{"formula": "AgNiRuF6", "sg": "P-31c", "xc": "HSE", "electronic permittivity": 2.57, "refractive index": 1.60, "birefringence": 0.081, "reflectance below the gap": 0.054, "electronic polarisability [Å³ per formula unit]": 10.4}
{"formula": "HfOS", "sg": "P213", "xc": "r²SCAN", "static dielectric constant": 15.4}
{"formula": "BiO2", "sg": "C2/c", "xc": "r²SCAN", "band edge's slope at 300 K (valence edge at a fixed lattice) [meV/K]": 0.43, "band edge's zero point shift (valence edge at a fixed lattice) [meV]": 205, "band edge's shift at 300 K (valence edge at a fixed lattice) [meV]": 291}
{"formula": "LaBiRu2O7", "sg": "Imma", "xc": "r²SCAN", "remark": "has imaginary modes; without LO-TO splitting", "highest zone-center phonon [cm⁻¹]": 641}
{"formula": "Ca2Mg2As2O", "sg": "I4/mmm", "case": "temperature: 300 K", "xc": "r²SCAN", "lattice thermal conductivity (a) [W/(m K)]": 9.2, "lattice thermal conductivity (b) [W/(m K)]": 9.2, "lattice thermal conductivity (c) [W/(m K)]": 4.6}
{"formula": "ilmenite-type NaMnCl3", "xc": "r2SCAN+U", "rms displacement along one axis at 0 K (Na) [Å]": 0.075, "rms displacement along one axis at 0 K (Mn) [Å]": 0.053, "rms displacement along one axis at 0 K (Cl) [Å]": 0.062}
{"formula": "Sr4PdO6", "sg": "R-3c", "case": "at 300 K", "xc": "r²SCAN", "lattice thermal conductivity within one 100 nm grain (a) [W/(m K)]": 2.6, "lattice thermal conductivity within one 100 nm grain (b) [W/(m K)]": 2.6, "lattice thermal conductivity within one 100 nm grain (c) [W/(m K)]": 3.5}
{"formula": "Ba2TmInSe5", "sg": "Cmc21", "xc": "r2SCAN+rVV10 and r2SCAN", "elastic constant (C11) [GPa]": 90.9, "elastic constant (C12) [GPa]": 23.4, "elastic constant (C13) [GPa]": 32.6, "elastic constant (C22) [GPa]": 55.8, "elastic constant (C23) [GPa]": 28.5, "elastic constant (C33) [GPa]": 63.3}
{"formula": "cubic Laves phase ZrNi2", "xc": "r²SCAN", "highest mode slope [cm-1/GPa]": 4.0, "highest mode Gruneisen parameter": 2.16, "least Gruneisen parameter of modes from 50 cm-1": 1.7, "bulk modulus [GPa]": 180}
{"formula": "HgCdO2", "sg": "C2/m", "case": "at 600 K", "xc": "r²SCAN", "lattice thermal conductivity (a) [W/(m K)]": 3.8, "lattice thermal conductivity (b) [W/(m K)]": 4.0, "lattice thermal conductivity (c) [W/(m K)]": 7.0}
{"formula": "Ba2Cu3O4F2", "sg": "I4/mmm", "case": "temperature: 300 K", "xc": "r²SCAN", "lattice thermal conductivity within one 100 nm grain (a) [W/(m K)]": 2.5, "lattice thermal conductivity within one 100 nm grain (b) [W/(m K)]": 2.5, "lattice thermal conductivity within one 100 nm grain (c) [W/(m K)]": 0.83}
{"formula": "BaS3O9", "sg": "P21", "xc": "r²SCAN", "remark": "signs depend on the cell's orientation", "ions' part of the Pockels coefficient (r22) [pm/V]": 1.60, "ions' part of the Pockels coefficient (r32) [pm/V]": -2.15, "ions' part of the Pockels coefficient (r43) [pm/V]": -1.29, "ions' part of the Pockels coefficient (r61) [pm/V]": 1.24, "ions' part of the Pockels coefficient (r12) [pm/V]": 0.53, "ions' part of the Pockels coefficient (r41) [pm/V]": -0.77}
{"formula": "ZnMnGeO4", "sg": "Pnma", "case": "temperature: 300 K", "xc": "r2SCAN+U", "lattice thermal conductivity (a) [W/(m K)]": 1.8, "lattice thermal conductivity (b) [W/(m K)]": 3.7, "lattice thermal conductivity (c) [W/(m K)]": 4.3}
{"formula": "Nb2CTeS", "sg": "P3m1", "xc": "r²SCAN", "plasma energy [eV]": 1.9, "root mean square Fermi speed [×10⁶ m/s]": 0.31, "coupling weighted logarithmic mean phonon energy [meV]": 20, "coupling weighted root mean square phonon energy [meV]": 25, "lambda times mean square phonon energy [meV²]": 300, "phonon energy below which half of lambda lies [meV]": 18}
{"formula": "BaSb2O6", "sg": "P-31m", "xc": "r²SCAN", "Frohlich binding (hole) [meV]": 317, "Frohlich binding (electron) [meV]": 115}
{"formula": "CaCoFeF6", "sg": "P42nm", "xc": "r2SCAN+U", "highest phonon frequency [cm-1]": 521, "highest longitudinal phonon frequency at gamma [cm-1]": 521, "mean phonon frequency [cm-1]": 254, "Debye temperature of the mean phonon frequency [K]": 487, "widest phonon gap [cm-1]": 0, "zero point energy [meV/atom]": 47.2}
{"formula": "Li2SrGeS4", "sg": "I-42m", "case": "Li 1s core electrons, reference: lithium, in space group 229", "xc": "r²SCAN", "binding energy from the valence band top [eV]": 54.30, "binding energy shift [eV]": -0.40, "initial state part of the shift [eV]": -2.27, "screening part of the shift [eV]": 1.87}
{"formula": "LiNbO3-type ZnSnO3", "case": "conduction electrons", "xc": "r2SCAN + spin-orbit coupling", "Seebeck coefficient at 900 K (doping 1e+18 per cm³) [μV/K]": -447, "Seebeck coefficient at 900 K (doping 1e+19 per cm³) [μV/K]": -254, "Seebeck coefficient at 900 K (doping 1e+20 per cm³) [μV/K]": -96}
{"formula": "MoO(P2O7)", "sg": "C2/m", "xc": "r2SCAN and r2SCAN+rVV10", "highest polar longitudinal frequency [cm-1]": 1363}
{"formula": "HgGeSe", "sg": "Pmn21", "xc": "HSE06 + spin-orbit coupling", "undoped Seebeck coefficient (300 K) [μV/K]": -243, "undoped Seebeck coefficient (600 K) [μV/K]": -138, "undoped Seebeck coefficient (900 K) [μV/K]": -110}
{"formula": "Ba4SnSb4", "sg": "P42/nmc", "case": "temperature: 600 K", "xc": "r2SCAN+rVV10", "lattice thermal conductivity (a) [W/(m K)]": 0.65, "lattice thermal conductivity (b) [W/(m K)]": 0.65, "lattice thermal conductivity (c) [W/(m K)]": 0.55}
{"formula": "Cu2WO4", "sg": "P-1", "xc": "r²SCAN", "percent change of axes for 1 percent of volume (a)": 0.06, "percent change of axes for 1 percent of volume (b)": 0.75, "percent change of axes for 1 percent of volume (c)": 0.04}
{"formula": "InMoSbO6", "sg": "P42nm", "xc": "r²SCAN", "rms displacement at 298 K (In, c) [Å]": 0.055, "rms displacement at 298 K (In, perpendicular to c) [Å]": 0.066, "rms displacement at 298 K (Mo, c) [Å]": 0.051, "rms displacement at 298 K (Mo, perpendicular to c) [Å]": 0.057, "rms displacement at 298 K (Sb, c) [Å]": 0.050, "rms displacement at 298 K (Sb, perpendicular to c) [Å]": 0.056}
{"formula": "Y4Se7S", "sg": "P1", "xc": "r²SCAN", "highest polar longitudinal frequency [cm-1]": 262}